Simulation summary

At the DD-RSH-CAM level, kutnahorite (CaMnC$_2$O$_6$) shows a calculated energy gap of 8.6 eV.
At the HSE level, Y$_3$NiLi$_2$Al$_3$ (space group P$\bar{6}$2m) shows a calculated energy gap of 0.0 eV.
At the HISS+SOC level, W$_3$VC$_4$ (space group Pmm2) shows a calculated energy gap of 0.0 eV.
Experiment gives unstrained AlN (2H, P63mc) a band gap of 6.2 eV (300 K). At the r²SCAN level, B1 aluminium nitride (+1% biaxial strain in the (001) plane) shows a calculated energy gap of 5.3 eV.
At the HSE level, TiRh$_2$ (space group Cmmm) (+0.5% biaxial strain in the (001) plane) shows a calculated energy gap of 0.0 eV.
At the HSE level, AlGeTe2 (space group R-3m) shows a calculated energy gap of 0.0 eV.
At the HSE06+D3(BJ) level, HfZr$_2$S$_6$ (space group C2/m) shows a calculated energy gap of 1.4 eV.
According to HSE, hexagonal DyAu3Ga2 (space group P6/mmm, No. 191) has a calculated energy gap of 0.0 eV.
According to rev-vdW-DF2, NaAg$_4$Cl$_5$ (space group I4/mmm) has a calculated energy gap of 1.1 eV.
According to GGA-PBEsol, NaCaSb (space group F-43m) (on the lattice of NaCaAs) has a calculated energy gap of 1.5 eV.
Experimentally, unstrained BaTa2O6 (orthorhombic) has a band gap of 4.1 eV. At the HSE level, barium metatantalate (space group P$\bar{3}$1m) (+3% biaxial strain in the (11-20) plane) shows a calculated energy gap of 5.9 eV.
According to GGA-PBEsol, Mn2CoZn (space group P4mm) (at 5 GPa) (remark: doubtful) has a calculated energy gap of 0.0 eV.
According to r²SCAN, ScV$_5$ (space group Cmmm) (on the lattice of ScMo5) has a calculated energy gap of 0.0 eV.
According to DFT-LDA, Cu2TiAs2 (space group P-3m1) (on the lattice of Cu2HfAs2) has a calculated energy gap of 0.0 eV.
According to optB88-vdW, Cd3Hg3Se2Te4 (space group Cm) has a calculated energy gap of 0.0 eV.
According to HSE, K2NiF4-type Rb$_2$MgF$_4$ (space group I4/mmm) (+3% uniaxial strain along [100], other dimensions held) has a calculated energy gap of 8.3 eV.
At the HSE level, NiZnGaAl (space group F$\bar{4}$3m) shows a calculated energy gap of 0.0 eV.
According to GGA-PBEsol, Al$_2$SiS (space group I$\bar{4}$2d) (-2% uniaxial strain along [100]) has a calculated energy gap of 1.0 eV.
At the HSE level, NaBiTe$_2$ (space group R$\bar{3}$m) shows a calculated energy gap of 1.6 eV.
According to HSE, SrPtZn$_2$ (space group R$\bar{3}$m) has a calculated energy gap of 0.0 eV.
At the HSE12s level, MgPbSi2Sb4 (space group I-4) shows a calculated energy gap of 0.0 eV.
At the HSE level, NiPdAg2O4 (space group P2/m) (+2% biaxial strain in the (001) plane) shows a calculated energy gap of 1.2 eV.
At the HSE level, ZnAgCu (space group I4mm) shows a calculated energy gap of 0.0 eV.
According to r2SCAN+SOC, InSnF$_5$ (space group Immm) (+0.75% biaxial strain in the (001) plane) has a calculated energy gap of 2.5 eV.
At the r2SCAN+D3(BJ) level, Cs$_2$Pd$_2$PtSe$_4$ (space group Fmmm) (+1.5% biaxial strain in the (010) plane) shows a calculated energy gap of 1.2 eV.
At the HSE level, LuMoO$_4$Br (space group P$\bar{1}$) (-0.8% uniaxial strain along [001]) shows a calculated energy gap of 3.1 eV.
According to HSE12s, barium diazide (space group Fddd) has a calculated energy gap of 5.0 eV.
At the HSE03 level, Ta$_2$CO (space group P3m1) shows a calculated energy gap of 0.0 eV.
At the HSE level, PdPtSi$_2$ (space group Pmc2$_1$) shows a calculated energy gap of 0.0 eV.
According to r²SCAN, Ga$_2$Al$_3$P$_2$Sb$_3$ (space group R3m) has a calculated energy gap of 0.8 eV.
At the DFT-LDA level, Hf$_2$Sn$_3$S$_{10}$ (space group P$\bar{3}$m1) shows a calculated energy gap of 0.9 eV.
At the HSE level, MgAg$_2$SnS$_4$ (space group P$\bar{4}$2m) shows a calculated energy gap of 1.6 eV.